At the r²SCAN level, NaFeP (100) [#129] (11.3 Å slab) (remark: doubtful) shows a D(E) averaged from about 0.2 eV below to about 0.2 eV above E$_{F}$ of 0.348 states/eV per atom, a spin polarization near the Fermi level of 18.27 % and a max. atomic spin moment m$_{s}$ of 2.781 μB.

At the HISS level, LaNi$_{4}$In$_{6}$ (001) [#121] (14.2 Å slab) shows a D(E) averaged from about 0.2 eV below to about 0.2 eV above E$_{F}$ of 0.528 states/eV per atom.

According to HISS, Ni$_{3}$Sn$_{2}$ (10$\bar{1}$1) [#166] (17.6 Å slab) has a D(E) averaged from about 0.2 eV below to about 0.2 eV above E$_{F}$ of 0.423 states/eV per atom.

At the LDA level, ZrTiPd$_{2}$ (110) [#123] (6.5 Å slab) shows a D(E) averaged from about 0.2 eV below to about 0.2 eV above E$_{F}$ of 1.070 states/eV per atom.

At the r²SCAN level, TiVZn$_{4}$ (110) [#123] (5.8 Å slab) (remark: doubtful: the cells may be in different spin or electronic states, so their differences needn't come from the stated change) shows a D(E) averaged from about 0.2 eV below to about 0.2 eV above E$_{F}$ of 0.818 states/eV per atom.

According to HSE, a (110)-cut slab of NiAlP (ca. 12 Å thick, in the ordered crystal's own setting, outermost Al sites occupied by In) has a D(E) averaged from about 0.2 eV below to about 0.2 eV above E$_{F}$ of 0.267 states/eV per atom.

According to r²SCAN, a (10$\bar{1}$0)-cut slab of Mg$_{2}$Co$_{3}$Ga (slab thickness of about 8 Å, surface indexed in the ordered cell) has a D(E) averaged from about 0.2 eV below to about 0.2 eV above E$_{F}$ of 0.518 states/eV per atom, a spin polarization near the Fermi level of -15.62 % and a max. atomic spin moment m$_{s}$ of 1.753 μB.

According to LDA, TiPdGe (11$\bar{2}$0) [#186] (8.4 Å slab) has a D(E) averaged from about 0.2 eV below to about 0.2 eV above E$_{F}$ of 0.786 states/eV per atom.

At the GGA-PBEsol level, RhPtNi2 [I-4m2] shows a D(E) averaged from about 0.2 eV below to about 0.2 eV above E$_{F}$ of 1.754 states/eV per atom, a Fermi-surface average of v$_{F}$ of 2.219 10⁵ m/s, a spin polarization near the Fermi level of 2.54 % and a max. atomic spin moment m$_{s}$ of 0.500 μB.

According to HSE, Hf$_{2}$MnRh [#225] has a D(E) averaged from about 0.2 eV below to about 0.2 eV above E$_{F}$ of 0.213 states/eV per atom and a Fermi-surface average of v$_{F}$ of 3.295 10⁵ m/s.

According to r²SCAN, MoMn$_{2}$B$_{4}$ (100) [#71] (4.5 Å slab) has a D(E) averaged from about 0.2 eV below to about 0.2 eV above E$_{F}$ of 0.398 states/eV per atom, a spin polarization near the Fermi level of 15.81 % and a max. atomic spin moment m$_{s}$ of 3.062 μB.

At the HISS level, Sc$_{5}$GeTe$_{5}$ (100) [#12] (12.1 Å slab) shows a D(E) averaged from about 0.2 eV below to about 0.2 eV above E$_{F}$ of 0.303 states/eV per atom.

According to GGA-PBEsol, a (100) slab of Fe$_{2}$B (diiron boride) [#140] (10.0 Å slab) has a D(E) averaged from about 0.2 eV below to about 0.2 eV above E$_{F}$ of 0.856 states/eV per atom, a spin polarization near the Fermi level of -22.77 % and a max. atomic spin moment m$_{s}$ of 2.439 μB.

According to r²SCAN, Mo$_{2}$IrCo (110) [#123] (3.8 Å slab) (remark: doubtful) has a D(E) averaged from about 0.2 eV below to about 0.2 eV above E$_{F}$ of 1.001 states/eV per atom.

According to r²SCAN, V$_{8}$Ir (100) [#139] (8.9 Å slab) has a D(E) averaged from about 0.2 eV below to about 0.2 eV above E$_{F}$ of 1.150 states/eV per atom.

At the HSE level, the (100) surface of CaCoNiSi2 [I-4m2] (5.8 Å film) shows a D(E) averaged from about 0.2 eV below to about 0.2 eV above E$_{F}$ of 0.361 states/eV per atom.

At the GGA-PBEsol level, the (11-20) surface of LuAgSn [P63mc] (9.2 Å film) shows a D(E) averaged from about 0.2 eV below to about 0.2 eV above E$_{F}$ of 0.340 states/eV per atom.

According to r2SCAN+SOC, Mg$_{3}$Ir$_{2}$PdIn$_{3}$ (10$\bar{1}$0) [#189] (13.3 Å slab) has a D(E) averaged from about 0.2 eV below to about 0.2 eV above E$_{F}$ of 0.428 states/eV per atom.

According to r2SCAN+rVV10, a nanosheet of RuTlOCl$_{4}$ [#12] (2 monolayers) has a D(E) averaged from about 0.2 eV below to about 0.2 eV above E$_{F}$ of 0.390 states/eV per atom.

According to r2SCAN+D3(BJ)-ATM, Mg$_{3}$Y$_{2}$ (110) [#123] (10.5 Å slab) has a D(E) averaged from about 0.2 eV below to about 0.2 eV above E$_{F}$ of 0.999 states/eV per atom.

At the MS1 level, the (001) surface of Hf2TiN2 [C2/m] (22.5 Å film) shows a D(E) averaged from about 0.2 eV below to about 0.2 eV above E$_{F}$ of 0.451 states/eV per atom.

According to r²SCAN, AuCu$_{3}$Sn$_{2}$Bi$_{2}$ (11$\bar{2}$0) [#156] (6.4 Å slab) (remark: doubtful) has a D(E) averaged from about 0.2 eV below to about 0.2 eV above E$_{F}$ of 0.429 states/eV per atom.

At the GGA-PBEsol level, Sr$_{2}$Ag (101) [#140] (15.8 Å slab) (remark: doubtful) shows a D(E) averaged from about 0.2 eV below to about 0.2 eV above E$_{F}$ of 0.771 states/eV per atom.

At the GGA-PBEsol level, YScRuAg (110) [#99] (4.7 Å slab) shows a D(E) averaged from about 0.2 eV below to about 0.2 eV above E$_{F}$ of 0.687 states/eV per atom.